{"formula": "wurtzite GaN with Sc on 33.3% of the cation sites, with the dopants confined to every second basal plane", "case": "stress-free, Ga32Sc16N48 cell", "xc": "r2SCAN+rVV10", "volume per cation [Å³]": 24.57, "c/a": 1.587, "mean u parameter": 0.3837}
{"formula": "Hf0.5Zr0.5O2:Dy (Pca2₁, 6.25% cation-site substitution, 1.56% of O sites vacant for charge balance)", "case": "zero stress, single Hf15Zr15Dy2O63 SQS, homogeneous polarization switching via the tetragonal phase", "xc": "r2SCAN+rVV10", "remark": "4f levels left out", "V‡ per cation site [Å³]": 33.86, "calculated bandgap energy (at the transition state) [eV]": 4.16}
{"formula": "wurtzite AlN co-doped with Ca (16.7% of cation sites) and Ti (16.7% of cation sites)", "case": "(0001) layer biaxially strained by 0%, one Al32Ca8Ti8N48 quasirandom cell, no configurational averaging", "xc": "r2SCAN+rVV10", "volume per cation [Å³]": 23.31, "c/a": 1.569, "mean u parameter": 0.3878, "mean in-plane stress (tensile positive) [GPa]": 0.0}
{"formula": "tetragonal (P42/nmc) ZrO2 with Lu on 3.12% of the cation sites and Nb on 3.12% of the cation sites", "case": "stress-free, one quasi-random Zr30LuNbO64 cell", "xc": "r2SCAN+rVV10", "volume per cation [Å³]": 33.62}
{"formula": "P42/nmc-phase ZrO2 (tetragonal)", "case": "in-plane lattice fixed to the polar phase's (111) plane at +2% biaxial strain, most stable orientation of this phase", "xc": "r2SCAN+rVV10", "volume per cation [Å³]": 34.27, "mean in-plane stress (tensile positive) [GPa]": 4.3}
{"formula": "Hf0.5Zr0.5O2:Al (Pca2₁, 6.25% cation-site substitution, 1.56% of O sites vacant for charge balance)", "case": "biaxially strained (+2%) (111) film, single Hf15Zr15Al2O63 SQS, coherent polarization reversal by exchange of the polar and nonpolar spacer layers", "xc": "r2SCAN+rVV10", "remark": "the band's highest image may be no saddle; another path to the same state is lower", "V‡ per cation site [Å³]": 34.77, "calculated bandgap energy (at the transition state) [eV]": 4.01}
{"formula": "polar orthorhombic (Pca21) ZrO2 with Be on 3.12% of the cation sites and compensating vacancies on 1.56% of the O sites", "case": "(111) film at -2% biaxial strain, one quasi-random Zr31BeO63 cell", "xc": "r2SCAN+rVV10", "volume per cation [Å³]": 33.09, "average anion off-centring along the polar direction, relative to the fluorite sites [Å]": 0.287, "mean in-plane stress (tensile positive) [GPa]": -8.0}
{"formula": "wz-AlN with a cation-site Gd concentration of 41.7%", "case": "zero stress, single Al28Gd20N48 SQS, homogeneous polarization switching via the nonpolar h-BN-like phase", "xc": "r2SCAN+rVV10", "remark": "4f levels left out", "V‡ per cation site [Å³]": 26.60, "c/a at the transition state": 1.313, "calculated bandgap energy (at the transition state) [eV]": 1.39}
{"formula": "AlN (wurtzite), Si content 6.25% of cation sites, compensating cation vacancies 2.08% of cation sites", "case": "(0001) layer biaxially strained by -1%, one Al44Si3N48 quasirandom cell, no configurational averaging", "xc": "r2SCAN+rVV10", "volume per cation [Å³]": 20.29, "c/a": 1.629, "mean u parameter": 0.3789, "mean in-plane stress (tensile positive) [GPa]": -5.0}
{"formula": "Al,Ce-codoped polar orthorhombic (Pca2_1) ZrO2 with Al on 6.25% and Ce on 3.12% of the cation sites and compensating vacancies on 1.56% of the O sites", "case": "0 GPa, one Zr29Al2CeO63 quasirandom supercell, spatially uniform +P to −P switching, cross-plane oxygen motion through Pbcm", "xc": "r2SCAN+rVV10", "V‡ per cation site [Å³]": 32.74, "calculated bandgap energy (at the transition state) [eV]": 2.00}
{"formula": "ZB AlN containing 16.7% lutetium (cation basis)", "case": "cell and ions relaxed to zero stress, single Al40Lu8N48 SQS cell", "xc": "r2SCAN+rVV10", "volume per cation [Å³]": 22.56}
{"formula": "wurtzite GaN with Mg on 25% of the cation sites and W on 8.33% of the cation sites", "case": "stress-free, one quasi-random Ga32Mg12W4N48 cell", "xc": "r2SCAN+rVV10", "volume per cation [Å³]": 23.86, "c/a": 1.604, "mean u parameter": 0.3793}
{"formula": "Y,Si-codoped polar orthorhombic (Pca2_1) ZrO2 with Y on 6.25% and Si on 3.12% of the cation sites and compensating vacancies on 1.56% of the O sites", "case": "0 GPa, one Zr29Y2SiO63 quasirandom supercell, spatially uniform +P to −P switching, cross-plane oxygen motion through Pbcm", "xc": "r2SCAN+rVV10", "V‡ per cation site [Å³]": 33.25, "calculated bandgap energy (at the transition state) [eV]": 3.93}
{"formula": "Sn-doped polar orthorhombic HfO2 (Pca2₁) with Sn on 12.5% of cation sites", "case": "fully relaxed at zero stress, one Hf28Sn4O64 special quasirandom structure, uniform switching path that exchanges the polar and spacer layers", "xc": "r2SCAN+rVV10", "V‡ per cation site [Å³]": 34.98, "calculated bandgap energy (at the transition state) [eV]": 4.81}
{"formula": "La,Ti-codoped polar orthorhombic (Pca2_1) Hf0.5Zr0.5O2 with La on 6.25% and Ti on 3.12% of the cation sites and compensating vacancies on 1.56% of the O sites", "case": "zero stress, single Zr15Hf14La2TiO63 SQS, homogeneous polarization switching via the tetragonal phase", "xc": "r2SCAN+rVV10", "V‡ per cation site [Å³]": 34.20, "calculated bandgap energy (at the transition state) [eV]": 3.53}
{"formula": "antipolar o-HfO2 (Pbca) with Ti substituted at 37.5% of the cation sites", "case": "cell and ions relaxed to zero stress, single Hf20Ti12O64 SQS cell", "xc": "r2SCAN+rVV10", "volume per cation [Å³]": 30.93}
{"formula": "polar orthorhombic ZrO2 containing Si on 3.12% of cation sites and uncompensated V_O on 1.56% of O sites", "case": "cell and ions relaxed to zero stress, single Zr31SiO63 SQS cell", "xc": "r2SCAN+rVV10", "volume per cation [Å³]": 33.59, "average anion off-centring along the polar direction, relative to the fluorite sites [Å]": 0.275}
{"formula": "polar o-HfO2 co-doped with cation-site Al (3.12%) and anion-site F (1.56%)", "case": "fully relaxed, one Hf31AlO63F SQS, lowest unconstrained polarization switching pathway found for 32 f.u.", "xc": "r2SCAN+rVV10", "V‡ per cation site [Å³]": 32.73, "calculated bandgap energy (at the transition state) [eV]": 4.91}
{"formula": "monoclinic (P21/c) ZrO2 with N on 3.12% of the anion sites and compensating vacancies on 1.56% of the O sites", "case": "clamped to the polar phase's (001) plane at -2% biaxial strain, in its own lowest orientation, Zr32O61N2 cell", "xc": "r2SCAN+rVV10", "volume per cation [Å³]": 34.14, "mean in-plane stress (tensile positive) [GPa]": -9.8}
{"formula": "ZnO:S (wurtzite, 4.17% of anion sites substituted)", "case": "variable-cell relaxation to zero stress, Zn48O46S2 supercell", "xc": "r2SCAN+rVV10", "volume per cation [Å³]": 23.90, "c/a": 1.612, "mean u parameter": 0.3793}
{"formula": "Gd,Ce-codoped polar orthorhombic (Pca2_1) Hf0.5Zr0.5O2 with Gd on 12.5% and Ce on 6.25% of the cation sites and compensating vacancies on 3.12% of the O sites", "case": "fully relaxed, one Hf13Zr13Gd4Ce2O62 SQS, lowest unconstrained polarization switching pathway found for 32 f.u.", "xc": "r2SCAN+rVV10", "remark": "the polar phase is strongly distorted; a more distorted form of the stress-free polar phase is lower; 4f levels left out", "V‡ per cation site [Å³]": 35.12, "calculated bandgap energy (at the transition state) [eV]": 2.39}
{"formula": "P42/nmc tetragonal ZrO2 containing 6.25% silicon on the metal sites", "case": "cell and ions relaxed to zero stress, single Zr30Si2O64 SQS cell", "xc": "r2SCAN+rVV10", "volume per cation [Å³]": 33.41}
{"formula": "La,Si-codoped t-ZrO2 (P42/nmc) with 6.25% La and 3.12% Si on the cation sublattice and 1.56% of O sites vacant for charge compensation", "case": "cell and ions relaxed to zero stress, single Zr29La2SiO63 SQS cell", "xc": "r2SCAN+rVV10", "volume per cation [Å³]": 34.04}
{"formula": "Al- and Nb-codoped o-HfO2 (Pca2₁), Al at 12.5% and Nb at 12.5% of the cation sublattice", "case": "0 GPa, one Hf24Al4Nb4O64 quasirandom supercell, spatially uniform +P to −P switching, cross-plane oxygen motion through Pbcm", "xc": "r2SCAN+rVV10", "V‡ per cation site [Å³]": 31.42, "calculated bandgap energy (at the transition state) [eV]": 3.25}
{"formula": "layered hexagonal (held flat) GaN with Y on 16.7% of the cation sites", "case": "clamped to the wurtzite phase's (0001) plane at -3% biaxial strain, one quasi-random Ga40Y8N48 cell", "xc": "r2SCAN+rVV10", "volume per cation [Å³]": 25.38, "c/a": 1.813, "mean in-plane stress (tensile positive) [GPa]": -14.1}
{"formula": "Ge-doped polar orthorhombic Hf0.5Zr0.5O2 (Pca2₁) with Ge on 9.38% of cation sites", "case": "fully relaxed at zero stress, one Zr15Hf14Ge3O64 special quasirandom structure, uniform switching path that exchanges the polar and spacer layers", "xc": "r2SCAN+rVV10", "remark": "the band's highest image may be no saddle; another path to the same state is lower", "V‡ per cation site [Å³]": 35.18, "calculated bandgap energy (at the transition state) [eV]": 4.65}
{"formula": "polar orthorhombic (Pca21) HfO2 with Ce on 37.5% of the cation sites", "case": "stress-free, one quasi-random Hf20Ce12O64 cell, uniform polarization reversal with oxygen crossing the cation planes, through Pbcm", "xc": "r2SCAN+rVV10", "remark": "the polar phase is strongly distorted", "V‡ per cation site [Å³]": 35.45, "calculated bandgap energy (at the transition state) [eV]": 1.86}
{"formula": "antipolar orthorhombic (Pbca) ZrO2 with Ga on 3.12% of the cation sites, Sc on 3.12% of the cation sites and compensating vacancies on 1.56% of the O sites", "case": "stress-free, one quasi-random Zr30GaScO63 cell", "xc": "r2SCAN+rVV10", "volume per cation [Å³]": 33.53}
{"formula": "La,Gd-codoped polar orthorhombic (Pca2_1) ZrO2 with La on 3.12% and Gd on 3.12% of the cation sites and compensating vacancies on 1.56% of the O sites", "case": "zero stress, single Zr30LaGdO63 SQS, homogeneous polarization switching via the tetragonal phase", "xc": "r2SCAN+rVV10", "remark": "4f levels left out", "V‡ per cation site [Å³]": 34.52, "calculated bandgap energy (at the transition state) [eV]": 3.97}
{"formula": "monoclinic P21/c Hf0.5Zr0.5O2 with 6.25% cation-site Ga doping and 1.56% of O sites vacant for charge compensation", "case": "epitaxially strained to the (001) plane of the polar phase at -3% biaxial strain, in its own lowest-energy orientation, single Hf15Zr15Ga2O63 SQS", "xc": "r2SCAN+rVV10", "volume per cation [Å³]": 33.17, "mean in-plane stress (tensile positive) [GPa]": -12.9}
{"formula": "wurtzite GaN with La on 33.3% of the cation sites", "case": "(0001) film at -2% biaxial strain, one quasi-random Ga32La16N48 cell", "xc": "r2SCAN+rVV10", "volume per cation [Å³]": 27.53, "c/a": 1.672, "mean u parameter": 0.3719, "mean in-plane stress (tensile positive) [GPa]": -4.0}
{"formula": "Hf0.5Zr0.5O2:Gd (Pca2₁, 6.25% cation-site substitution, 1.56% of O sites vacant for charge balance)", "case": "film orientation (111), biaxial strain +2%, one Hf15Zr15Gd2O63 SQS, switching path: uniform, via Pbcm, oxygen through the cation planes", "xc": "r2SCAN+rVV10", "remark": "4f levels left out", "V‡ per cation site [Å³]": 34.17, "calculated bandgap energy (at the transition state) [eV]": 3.94}